First-principles data

α-Sr₂VO₄ by r²SCAN → lowest optical phonon at the zone centre (negative if imaginary) 126.6 cm⁻¹
ZnPbP2 [P-4m2] by PET-MAD-S 1.6 (machine-learned potential) → lowest optical phonon at the zone centre (negative if imaginary) 64.18 cm⁻¹
elpasolite cesium sodium iron chloride by HSE → lowest optical phonon at the zone centre (negative if imaginary) 48.57 cm⁻¹
Y₂ZnIn [P4/mmm], uniaxial strain ε = +1.2% along [001] by r²SCAN → lowest optical phonon at the zone centre (negative if imaginary) 101.5 cm⁻¹
In2Al2AsSb3 [P-4m2], on the lattice of In2Al2PSb3 by GAM → lowest optical phonon at the zone centre (negative if imaginary) 45.28 cm⁻¹
YCu2Si2 [I4/mmm] by vdW-DF3-opt2 → lowest optical phonon at the zone centre (negative if imaginary) 110.4 cm⁻¹
Mg2Cd3Se2Te3 [Imm2] by GGA-PBEsol → lowest optical phonon at the zone centre (negative if imaginary) 29.32 cm⁻¹
Al2Tl2SSe3 [P3m1], -2% biaxial strain in the (0001) plane by GGA-PBEsol → lowest optical phonon at the zone centre (negative if imaginary) 30.76 cm⁻¹
ordered Mg₀.₅Zn₀.₅Se [R3̄m], -2% equibiaxial strain in (0001) by GGA-PBEsol → lowest optical phonon at the zone centre (negative if imaginary) 70.85 cm⁻¹
L12 Ni₃Ge [Pm3̄m] by PET-OMat-S (machine-learned potential) → lowest optical phonon at the zone centre (negative if imaginary) 165.3 cm⁻¹
dipotassium diselenide [P6₃/mmc] by GGA-PBEsol → lowest optical phonon at the zone centre (negative if imaginary) 40.08 cm⁻¹
Sc₄Ir₃ [R3̄m] by GGA-PBEsol → lowest optical phonon at the zone centre (negative if imaginary) 85.89 cm⁻¹, resistivity from phonons at 300 K (in the basal plane) 22.27 μΩ cm, resistivity from phonons at 300 K (along c) 20.09 μΩ cm, electron-phonon coupling constant λ 0.259, electrons' mean free path at 300 K 7.873 nm
ScSbSeTe2 [C2/m] by PET-MAD-S 1.6+D3(BJ) (machine-learned potential) → lowest optical phonon at the zone centre (negative if imaginary) 38.61 cm⁻¹
ordered K₃CuI₀.₅Br₁.₅ [C2], fixed K₆Au₂IBr₃ cell by GGA-PBEsol → lowest optical phonon at the zone centre (negative if imaginary) 41.99 cm⁻¹
PdRuF₆ [R3̄] by SevenNet-0 (machine-learned potential) → lowest optical phonon at the zone centre (negative if imaginary) 109.8 cm⁻¹
Lu₃FeSb [Pm3̄m] by r²SCAN → lowest optical phonon at the zone centre (negative if imaginary) 50.85 cm⁻¹
sodium hexafluoroplatinate [Fm3̄m] by vdW-DF2 → lowest optical phonon at the zone centre (negative if imaginary) -118.6 cm⁻¹
YScPdCu [Amm2] by PET-OMat-S (machine-learned potential) → lowest optical phonon at the zone centre (negative if imaginary) 101.7 cm⁻¹
scheelite lutetium orthovanadate by r²SCAN → lowest optical phonon at the zone centre (negative if imaginary) 113.8 cm⁻¹
Ti₄Ru [I4/m] by MACE-MPA-0 (machine-learned potential) → lowest optical phonon at the zone centre (negative if imaginary) 103.0 cm⁻¹
Sc₄PSe₃ [Pm3̄m] by HSE → lowest optical phonon at the zone centre (negative if imaginary) 79.42 cm⁻¹
YIr₂Sn [I4/mmm] by GGA-PBEsol → lowest optical phonon at the zone centre (negative if imaginary) 117.0 cm⁻¹
Co₂Ir [P6̄m2], fixed Ru₂Ir cell by PET-OMat-S (machine-learned potential) → lowest optical phonon at the zone centre (negative if imaginary) 48.82 cm⁻¹
InAl₂P₃ [Immm] by GGA-PBEsol → lowest optical phonon at the zone centre (negative if imaginary) 82.20 cm⁻¹
VWCN [Pmn2₁] by PET-OMAD-S (machine-learned potential) → lowest optical phonon at the zone centre (negative if imaginary) 170.6 cm⁻¹
Pb₂ZnI₆ [P3̄1m] by rVV10 → lowest optical phonon at the zone centre (negative if imaginary) 11.57 cm⁻¹
LaZn₂P₂ [I4/mmm], fixed LaCu₂P₂ cell by HSE → lowest optical phonon at the zone centre (negative if imaginary) 107.4 cm⁻¹
LaHfN2I [P21/m], at 2 GPa by r²SCAN → lowest optical phonon at the zone centre (negative if imaginary) 53.23 cm⁻¹
Cu6AuAl [P-6m2] by PET-OMAD-S (machine-learned potential) → lowest optical phonon at the zone centre (negative if imaginary) 79.15 cm⁻¹
AlS [R-3m] by vdW-DF2 → lowest optical phonon at the zone centre (negative if imaginary) 95.12 cm⁻¹
TiMo7 [P4/mmm] by GGA-PBEsol → lowest optical phonon at the zone centre (negative if imaginary) 155.3 cm⁻¹
AlB₂N₃ [P6₃mc], -1.5% equibiaxial strain in (0001) by r²SCAN → lowest optical phonon at the zone centre (negative if imaginary) 126.2 cm⁻¹, mean lattice thermal conductivity at 300 K 133.8 W/(m K), lattice thermal conductivity across the c axis at 300 K 160.1 W/(m K), lattice thermal conductivity along the c axis at 300 K 81.18 W/(m K), mean lattice thermal conductivity at 300 K with a single isotope of each element 144.5 W/(m K)